| Formula | System | Method | Remark | Result |
|---|---|---|---|---|
| a-InGaZnO (In:Ga:Zn = 1:3:2) | O atom (bonded to 2 Ga and 1 Zn; 3.46 Å from the defect) at interstitial H (charge +1; as a hydroxyl; nearest metals Ga at 2.5 Å, Ga at 2.5 Å, Ga at 3.3 Å, Zn at 3.4 Å and Ga at 3.5 Å) | DFT (r2SCAN) | not checked against measurements; a learned potential made the glass; without the cell's charged background, about 0.2 eV higher per unit of positive charge; with the core hole its sign may differ | initial-state O 1s binding-energy shift (relative to its element's mean in the defect-free film) 0.14 eV; initial-state O 1s binding-energy shift (relative to the same atom without the defect) 0.38 eV |
| amorphous oxide of Ga and Zn in the atomic ratio 1:5 | O atom (bonded to 1 Ga and 2 Zn; 2.81 Å from the defect) at an O vacancy holding two H (charge 0; as two H on metals; the missing O was bonded to 1 Ga and 3 Zn; nearest metals Ga at 1.8 Å, Zn at 2.0 Å, Zn at 2.7 Å, Zn at 2.8 Å and Zn at 3.1 Å) | DFT (r2SCAN) | not checked against measurements; a learned potential made the glass; with the core hole its sign may differ | initial-state O 1s binding-energy shift (relative to its element's mean in the defect-free film) -0.09 eV; initial-state O 1s binding-energy shift (relative to the same atom without the defect) 0.28 eV |
| a-InGaZnO (In:Ga:Zn = 3:2:1) | O atom (neighbours Ga at 1.82 Å (which has 4 O), Ga at 1.89 Å (4 O), In at 2.08 Å (5 O); 3.35 Å from the defect) at an O vacancy holding one H (charge +1; as H on metal; the missing O was bonded to 1 In and 2 Ga; nearest metals Ga at 1.7 Å, Ga at 2.1 Å, In at 2.5 Å, Ga at 3.0 Å and Zn at 3.6 Å) | DFT (r2SCAN) | not checked against measurements; a learned potential made the glass; without the cell's charged background, about 0.2 eV higher per unit of positive charge; with the core hole its sign may differ | initial-state O 1s binding-energy shift (relative to its element's mean in the defect-free film) -0.09 eV; initial-state O 1s binding-energy shift (relative to the same atom without the defect) -0.35 eV |
| amorphous In-Ga-Zn oxide (In:Ga:Zn = 3:1:1) | O atom (bonded to 1 In, 1 Ga and 1 Zn; 3.21 Å from the defect) at interstitial H (charge -1; as a hydroxyl; nearest metals In at 2.3 Å, Zn at 2.3 Å, Zn at 2.6 Å, In at 2.7 Å and In at 2.8 Å) | DFT (r2SCAN) | not checked against measurements; a learned potential made the glass; it may ionize in a larger cell; metals trap two of the electrons, and in HSE06 such forms are almost never as stable as charge +1; without the cell's charged background, about 0.2 eV higher per unit of positive charge; with the core hole its sign may differ | initial-state O 1s binding-energy shift (relative to its element's mean in the defect-free film) 0.09 eV; initial-state O 1s binding-energy shift (relative to the same atom without the defect) -0.14 eV |
| a-InGaZnO (In:Ga:Zn = 5:1:3) | O atom (bonded to 3 In and 1 Ga; 3.34 Å from the defect) at an O vacancy holding one H (charge -1; as H on metal; the missing O was bonded to 2 In and 2 Zn; nearest metals In at 1.7 Å, In at 2.0 Å, Zn at 2.3 Å, Zn at 2.9 Å and Ga at 3.6 Å) | DFT (r2SCAN) | not checked against measurements; a learned potential made the glass; it may ionize in a larger cell; metals trap two of the electrons, and in HSE06 such forms are almost never as stable as charge +1; without the cell's charged background, about 0.2 eV higher per unit of positive charge; with the core hole its sign may differ | initial-state O 1s binding-energy shift (relative to its element's mean in the defect-free film) -0.22 eV; initial-state O 1s binding-energy shift (relative to the same atom without the defect) 0.09 eV |
| a-InGaZnO (In:Ga:Zn = 1:2:1) | O atom (bonded to 2 Ga and 2 Zn; 4.00 Å from the defect) at an O vacancy (charge +2; the missing O was bonded to 1 In, 1 Ga and 1 Zn; nearest metals Zn at 2.5 Å, In at 2.8 Å, Ga at 2.9 Å, Ga at 3.2 Å and Zn at 3.3 Å) | DFT (r2SCAN) | not checked against measurements; a learned potential made the glass; without the cell's charged background, about 0.2 eV higher per unit of positive charge; with the core hole its sign may differ | initial-state O 1s binding-energy shift (relative to its element's mean in the defect-free film) 0.22 eV; initial-state O 1s binding-energy shift (relative to the same atom without the defect) -0.06 eV |
| amorphous oxide of Ga and Zn in the atomic ratio 1:1 | O atom (bonded to 2 Ga and 1 Zn; 2.80 Å from the defect) at interstitial H (charge -1; as H on metal; nearest metals Zn at 1.6 Å, Zn at 1.6 Å, Ga at 2.7 Å, Ga at 3.0 Å and Ga at 3.4 Å) | DFT (r2SCAN) | not checked against measurements; a learned potential made the glass; usually not the lowest form at this charge; includes a lasting rearrangement of the glass; without the cell's charged background, about 0.2 eV higher per unit of positive charge; with the core hole its sign may differ | initial-state O 1s binding-energy shift (relative to its element's mean in the defect-free film) 0.25 eV; initial-state O 1s binding-energy shift (relative to the same atom without the defect) -0.23 eV |
| a-InGaZnO (In:Ga:Zn = 2:1:3) | O atom (bonded to 2 In, 1 Ga and 1 Zn; to 1 In, 1 Ga and 1 Zn without the defect; 2.88 Å from the defect) at interstitial H (charge -1; as a hydroxyl; nearest metals Zn at 2.5 Å, Zn at 2.6 Å, Zn at 2.6 Å, Ga at 2.7 Å and In at 2.7 Å) | DFT (r2SCAN) | not checked against measurements; a learned potential made the glass; it may ionize in a larger cell; metals trap two of the electrons, and in HSE06 such forms are almost never as stable as charge +1; without the cell's charged background, about 0.2 eV higher per unit of positive charge; with the core hole its sign may differ | initial-state O 1s binding-energy shift (relative to its element's mean in the defect-free film) 0.26 eV; initial-state O 1s binding-energy shift (relative to the same atom without the defect) 0.20 eV |
| amorphous oxide of In and Ga in the atomic ratio 1:2 | O atom (bonded to 1 In and 2 Ga; to 1 In and 3 Ga without the defect; 3.62 Å from the defect) at an O vacancy (charge 0; the missing O was bonded to 2 In and 1 Ga; nearest metals Ga at 1.4 Å, In at 2.1 Å, In at 2.5 Å, Ga at 2.9 Å and Ga at 3.3 Å) | DFT (r2SCAN) | not checked against measurements; a learned potential made the glass; with the core hole its sign may differ | initial-state O 1s binding-energy shift (relative to its element's mean in the defect-free film) -0.40 eV; initial-state O 1s binding-energy shift (relative to the same atom without the defect) -0.51 eV |
| amorphous Ga-Zn oxide (Ga:Zn = 1:2) | O atom (bonded to 1 Ga and 3 Zn; 3.19 Å from the defect) at an O vacancy (charge 0; the missing O was bonded to 2 Ga and 1 Zn; nearest metals Zn at 1.5 Å, Ga at 1.9 Å, Ga at 2.4 Å, Ga at 2.9 Å and Zn at 3.2 Å) | DFT (r2SCAN) | not checked against measurements; a learned potential made the glass; includes a lasting rearrangement of the glass; with the core hole its sign may differ | initial-state O 1s binding-energy shift (relative to its element's mean in the defect-free film) -0.19 eV; initial-state O 1s binding-energy shift (relative to the same atom without the defect) -0.05 eV |
| amorphous In-Zn oxide (In:Zn = 5:1) | O atom (bonded to 3 In; 2.68 Å from the defect) at interstitial H (charge -1; as H on metal; nearest metals In at 1.8 Å, In at 1.9 Å, In at 2.1 Å, Zn at 3.1 Å and In at 3.4 Å) | DFT (r2SCAN) | not checked against measurements; a learned potential made the glass; the structure isn't a minimum in HSE06; usually not the lowest form at this charge; without the cell's charged background, about 0.2 eV higher per unit of positive charge; with the core hole its sign may differ | initial-state O 1s binding-energy shift (relative to its element's mean in the defect-free film) -0.12 eV; initial-state O 1s binding-energy shift (relative to the same atom without the defect) -0.09 eV |
| amorphous oxide of In and Zn in the atomic ratio 1:5 | O vacancy holding one H (charge +1) | DFT (r2SCAN) | not checked against measurements; a learned potential made the glass; without the cell's charged background, about 0.2 eV higher per unit of positive charge; with the core hole its sign may differ; some sites include a lasting rearrangement of the glass | initial-state O 1s binding-energy shift (averaged over the O within 4 Å of the defect, relative to the same atoms without it, mean over 19 sites) 0.09 eV; initial-state O 1s binding-energy shift (averaged over the O within 4 Å of the defect, relative to the same atoms without it, lowest of 19 sites) -0.21 eV; initial-state O 1s binding-energy shift (averaged over the O within 4 Å of the defect, relative to the same atoms without it, highest of 19 sites) 0.24 eV |
| amorphous In-Ga oxide (In:Ga = 1:5) | O atom (bonded to 3 Ga; 3.16 Å from the defect) (the higher in shift of 2 such) at interstitial H (charge -1; as a hydroxyl; nearest metals Ga at 2.3 Å, Ga at 2.8 Å, Ga at 2.8 Å, Ga at 2.8 Å and Ga at 3.2 Å) | DFT (r2SCAN) | not checked against measurements; a learned potential made the glass; the structure isn't a minimum in HSE06; metals trap two of the electrons, and in HSE06 such forms are almost never as stable as charge +1; without the cell's charged background, about 0.2 eV higher per unit of positive charge; with the core hole its sign may differ | initial-state O 1s binding-energy shift (relative to its element's mean in the defect-free film) 0.06 eV; initial-state O 1s binding-energy shift (relative to the same atom without the defect) -0.14 eV |
| a-InGaZnO (In:Ga:Zn = 2:3:1) | O atom (bonded to 1 In and 3 Ga; 2.97 Å from the defect) at an O vacancy holding one H (charge +1; as H on metal; the missing O was bonded to 1 In, 1 Ga and 2 Zn; nearest metals Zn at 1.9 Å, Zn at 2.0 Å, Ga at 2.1 Å, In at 2.4 Å and In at 3.3 Å) | DFT (r2SCAN) | not checked against measurements; a learned potential made the glass; without the cell's charged background, about 0.2 eV higher per unit of positive charge; with the core hole its sign may differ | initial-state O 1s binding-energy shift (relative to its element's mean in the defect-free film) 0.64 eV; initial-state O 1s binding-energy shift (relative to the same atom without the defect) 0.13 eV |
| amorphous oxide of In and Zn in the atomic ratio 1:3 | O atom (bonded to 1 In and 3 Zn; 3.58 Å from the defect) at an O vacancy holding two H (charge 0; as two H on metals; the missing O was bonded to 3 In and 1 Zn; nearest metals In at 1.7 Å, Zn at 2.3 Å, In at 2.4 Å, In at 2.7 Å and In at 3.6 Å) | DFT (r2SCAN) | not checked against measurements; a learned potential made the glass; with the core hole its sign may differ | initial-state O 1s binding-energy shift (relative to its element's mean in the defect-free film) -0.24 eV; initial-state O 1s binding-energy shift (relative to the same atom without the defect) -0.05 eV |
| amorphous oxide of In and Ga in the atomic ratio 3:1 | O atom (bonded to 2 In and 1 Ga; 3.28 Å from the defect) at an O vacancy with one H 3.2 Å away (charge -1; as H on metal; the missing O was bonded to 4 In; the metals nearest to the vacant site are In at 1.8 Å, In at 1.8 Å, In at 2.4 Å, In at 3.8 Å and In at 3.8 Å) | DFT (r2SCAN) | not checked against measurements; a learned potential made the glass; metals trap two of the electrons, and in HSE06 such forms are almost never as stable as charge +1; without the cell's charged background, about 0.2 eV higher per unit of positive charge; with the core hole its sign may differ | initial-state O 1s binding-energy shift (relative to its element's mean in the defect-free film) -0.33 eV; initial-state O 1s binding-energy shift (relative to the same atom without the defect) -0.01 eV |
| amorphous oxide of In and Zn in the atomic ratio 2:1 | O atom (bonded to 4 In; 2.81 Å from the defect) at an O vacancy holding one H (charge +1; as H on metal; the missing O was bonded to 3 In and 1 Zn; nearest metals In at 1.9 Å, In at 2.3 Å, In at 2.3 Å, Zn at 2.7 Å and In at 3.3 Å) | DFT (r2SCAN) | not checked against measurements; a learned potential made the glass; without the cell's charged background, about 0.2 eV higher per unit of positive charge; with the core hole its sign may differ | initial-state O 1s binding-energy shift (relative to its element's mean in the defect-free film) 0.02 eV; initial-state O 1s binding-energy shift (relative to the same atom without the defect) 0.10 eV |
| a-InGaZnO (In:Ga:Zn = 10:1:1) | O atom (bonded to 3 In and 1 Zn; 3.84 Å from the defect) at interstitial H (charge -1; as a hydroxyl; nearest metals In at 2.4 Å, In at 2.7 Å, In at 2.8 Å, Ga at 2.9 Å and In at 3.4 Å) | DFT (r2SCAN) | not checked against measurements; a learned potential made the glass; the structure isn't a minimum in HSE06; it may ionize in a larger cell; metals trap two of the electrons, and in HSE06 such forms are almost never as stable as charge +1; includes a lasting rearrangement of the glass; without the cell's charged background, about 0.2 eV higher per unit of positive charge; with the core hole its sign may differ | initial-state O 1s binding-energy shift (relative to its element's mean in the defect-free film) 0.41 eV; initial-state O 1s binding-energy shift (relative to the same atom without the defect) 0.20 eV |
| amorphous oxide of In and Zn in the atomic ratio 1:2 | O atom (bonded to 4 Zn; 2.61 Å from the defect) at an O vacancy holding two H (charge +2; as one H on metal and a hydroxyl; the missing O was bonded to 1 In and 3 Zn; nearest metals Zn at 1.9 Å, Zn at 2.0 Å, In at 2.2 Å, Zn at 2.2 Å and Zn at 2.8 Å) | DFT (r2SCAN) | not checked against measurements; a learned potential made the glass; without the cell's charged background, about 0.2 eV higher per unit of positive charge; with the core hole its sign may differ | initial-state O 1s binding-energy shift (relative to its element's mean in the defect-free film) 0.26 eV; initial-state O 1s binding-energy shift (relative to the same atom without the defect) -0.12 eV |
| a-InGaZnO (In:Ga:Zn = 3:1:2) | O atom (neighbours Zn at 1.97 Å (which has 4 O), In at 2.10 Å (6 O), In at 2.19 Å (4 O), In at 2.42 Å (7 O); 3.58 Å from the defect) at an O vacancy (charge 0; the missing O was bonded to 3 In and 1 Ga; nearest metals In at 1.9 Å, In at 2.1 Å, In at 2.3 Å, Ga at 2.9 Å and Zn at 3.3 Å) | DFT (r2SCAN) | not checked against measurements; a learned potential made the glass; with the core hole its sign may differ | initial-state O 1s binding-energy shift (relative to its element's mean in the defect-free film) -0.26 eV; initial-state O 1s binding-energy shift (relative to the same atom without the defect) -0.30 eV |
| non-crystalline InGaZnO4 | O atom (bonded to 2 In, 1 Ga and 1 Zn; 3.19 Å from the defect) at an O vacancy with one H 3.5 Å away (charge -1; as H on metal; the missing O was bonded to 3 In and 1 Zn; the metals nearest to the vacant site are Zn at 1.5 Å, Zn at 1.7 Å, Zn at 1.8 Å, Zn at 2.4 Å and Zn at 3.2 Å) | DFT (r2SCAN) | not checked against measurements; a learned potential made the glass; metals trap two of the electrons, and in HSE06 such forms are almost never as stable as charge +1; includes a lasting rearrangement of the glass; without the cell's charged background, about 0.2 eV higher per unit of positive charge; with the core hole its sign may differ | initial-state O 1s binding-energy shift (relative to its element's mean in the defect-free film) 0.18 eV; initial-state O 1s binding-energy shift (relative to the same atom without the defect) -0.06 eV |
| amorphous Ga-Zn oxide (Ga:Zn = 5:1) | O atom (bonded to 2 Ga and 1 Zn; 3.66 Å from the defect) at interstitial H (charge -1; as a hydroxyl; nearest metals Ga at 2.4 Å, Ga at 2.6 Å, Ga at 2.7 Å, Zn at 3.0 Å and Ga at 3.2 Å) | DFT (r2SCAN) | not checked against measurements; a learned potential made the glass; metals trap two of the electrons; without the cell's charged background, about 0.2 eV higher per unit of positive charge; with the core hole its sign may differ | initial-state O 1s binding-energy shift (relative to its element's mean in the defect-free film) -0.08 eV; initial-state O 1s binding-energy shift (relative to the same atom without the defect) -0.06 eV |
| non-crystalline Ga2O3 | O atom (bonded to 3 Ga; 3.59 Å from the defect) (the higher in shift of 2 such) at interstitial H (charge -1; as a hydroxyl; nearest metals Ga at 2.4 Å, Ga at 2.5 Å, Ga at 2.7 Å, Ga at 2.9 Å and Ga at 3.2 Å) | DFT (r2SCAN) | not checked against measurements; a learned potential made the glass; metals trap two of the electrons; includes a lasting rearrangement of the glass; without the cell's charged background, about 0.2 eV higher per unit of positive charge; with the core hole its sign may differ | initial-state O 1s binding-energy shift (relative to its element's mean in the defect-free film) 0.17 eV; initial-state O 1s binding-energy shift (relative to the same atom without the defect) 0.13 eV |
| amorphous In-Ga-Zn oxide (In:Ga:Zn = 1:3:6) | O atom (bonded to 2 Ga and 2 Zn; 3.68 Å from the defect) at interstitial H (charge +1; as a hydroxyl; nearest metals Zn at 2.3 Å, Zn at 2.4 Å, Ga at 2.5 Å, Zn at 2.6 Å and Ga at 2.7 Å) | DFT (r2SCAN) | not checked against measurements; a learned potential made the glass; without the cell's charged background, about 0.2 eV higher per unit of positive charge; with the core hole its sign may differ | initial-state O 1s binding-energy shift (relative to its element's mean in the defect-free film) 0.64 eV; initial-state O 1s binding-energy shift (relative to the same atom without the defect) 0.29 eV |
| amorphous Ga-Zn oxide (Ga:Zn = 2:1) | O atom (of a hydroxyl; neighbours Ga at 1.87 Å (which has 4 O), Ga at 2.03 Å (5 O); H at 0.971 Å; 0.97 Å from the defect) at interstitial H (charge -1; as a hydroxyl; nearest metals Ga at 2.4 Å, Ga at 2.6 Å, Ga at 2.8 Å, Ga at 2.9 Å and Ga at 3.1 Å) | DFT (r2SCAN) | not checked against measurements; a learned potential made the glass; metals trap two of the electrons; without the cell's charged background, about 0.2 eV higher per unit of positive charge; with the core hole its sign may differ | initial-state O 1s binding-energy shift (relative to its element's mean in the defect-free film) 0.93 eV; initial-state O 1s binding-energy shift (relative to the same atom without the defect) 0.82 eV |
| a-InGaZnO (In:Ga:Zn = 5:1:6) | O atom (bonded to 1 Ga and 2 Zn; 3.67 Å from the defect) at interstitial H (charge +1; as a hydroxyl; nearest metals Zn at 2.4 Å, Ga at 2.5 Å, In at 2.7 Å, In at 2.7 Å and In at 3.0 Å) | DFT (r2SCAN) | not checked against measurements; a learned potential made the glass; includes a lasting rearrangement of the glass; without the cell's charged background, about 0.2 eV higher per unit of positive charge; with the core hole its sign may differ | initial-state O 1s binding-energy shift (relative to its element's mean in the defect-free film) -0.06 eV; initial-state O 1s binding-energy shift (relative to the same atom without the defect) 0.09 eV |
| amorphous In-Ga-Zn oxide (In:Ga:Zn = 2:1:2) | O atom (bonded to 2 In and 1 Ga; 3.49 Å from the defect) at an O vacancy (charge +2; the missing O was bonded to 2 In and 1 Zn; nearest metals In at 2.3 Å, Zn at 2.6 Å, Zn at 2.8 Å, In at 2.9 Å and Zn at 3.2 Å) | DFT (r2SCAN) | not checked against measurements; a learned potential made the glass; without the cell's charged background, about 0.2 eV higher per unit of positive charge; with the core hole its sign may differ | initial-state O 1s binding-energy shift (relative to its element's mean in the defect-free film) 0.46 eV; initial-state O 1s binding-energy shift (relative to the same atom without the defect) 0.05 eV |
| a-InGaZnO (In:Ga:Zn = 4:1:1) | O atom (bonded to 2 In and 1 Ga; 3.12 Å from the defect) at interstitial H (charge -1; as a hydroxyl; nearest metals Zn at 2.4 Å, In at 2.7 Å, In at 3.1 Å, Ga at 3.1 Å and Ga at 3.2 Å) | DFT (r2SCAN) | not checked against measurements; a learned potential made the glass; it may ionize in a larger cell; metals trap two of the electrons, and in HSE06 such forms are almost never as stable as charge +1; includes a lasting rearrangement of the glass; without the cell's charged background, about 0.2 eV higher per unit of positive charge; with the core hole its sign may differ | initial-state O 1s binding-energy shift (relative to its element's mean in the defect-free film) -0.03 eV; initial-state O 1s binding-energy shift (relative to the same atom without the defect) 0.15 eV |
| a-InGaZnO (In:Ga:Zn = 1:1:2) | O atom (bonded to 1 In and 2 Ga; 3.76 Å from the defect) at interstitial H (charge -1; as H on metal; nearest metals Zn at 1.7 Å, Ga at 1.7 Å, Zn at 2.6 Å, Ga at 3.2 Å and In at 3.3 Å) | DFT (r2SCAN) | not checked against measurements; a learned potential made the glass; usually not the lowest form at this charge; includes a lasting rearrangement of the glass; without the cell's charged background, about 0.2 eV higher per unit of positive charge; with the core hole its sign may differ | initial-state O 1s binding-energy shift (relative to its element's mean in the defect-free film) 0.31 eV; initial-state O 1s binding-energy shift (relative to the same atom without the defect) 0.08 eV |
| a-InGaZnO (In:Ga:Zn = 1:1:4) | O atom (bonded to 1 In and 2 Zn; 3.01 Å from the defect) at an O vacancy holding two H (charge 0; as two H on metals; the missing O was bonded to 1 In, 1 Ga and 2 Zn; nearest metals Ga at 1.8 Å, Zn at 2.1 Å, In at 2.4 Å, Zn at 2.6 Å and Ga at 3.3 Å) | DFT (r2SCAN) | not checked against measurements; a learned potential made the glass; with the core hole its sign may differ | initial-state O 1s binding-energy shift (relative to its element's mean in the defect-free film) -0.06 eV; initial-state O 1s binding-energy shift (relative to the same atom without the defect) 0.07 eV |
| amorphous oxide of In and Ga in the atomic ratio 1:1 | O atom (bonded to 1 In and 2 Ga; 2.48 Å from the defect) at an O vacancy holding one H (charge -1; as H on metal; the missing O was bonded to 2 In and 1 Ga; nearest metals Ga at 1.5 Å, In at 1.8 Å, In at 2.3 Å, Ga at 3.0 Å and Ga at 3.3 Å) | DFT (r2SCAN) | not checked against measurements; a learned potential made the glass; it may ionize in a larger cell; metals trap two of the electrons, and in HSE06 such forms are almost never as stable as charge +1; without the cell's charged background, about 0.2 eV higher per unit of positive charge; with the core hole its sign may differ | initial-state O 1s binding-energy shift (relative to its element's mean in the defect-free film) 0.20 eV; initial-state O 1s binding-energy shift (relative to the same atom without the defect) -0.29 eV |
| a-InGaZnO (In:Ga:Zn = 1:4:1) | O atom (bonded to 1 In and 2 Ga; 3.69 Å from the defect) at interstitial H (charge -1; as H on metal; nearest metals Ga at 1.8 Å, In at 1.9 Å, Ga at 2.2 Å, Ga at 3.2 Å and Ga at 3.3 Å) | DFT (r2SCAN) | not checked against measurements; a learned potential made the glass; usually not the lowest form at this charge; includes a lasting rearrangement of the glass; without the cell's charged background, about 0.2 eV higher per unit of positive charge; with the core hole its sign may differ | initial-state O 1s binding-energy shift (relative to its element's mean in the defect-free film) -0.17 eV; initial-state O 1s binding-energy shift (relative to the same atom without the defect) -0.11 eV |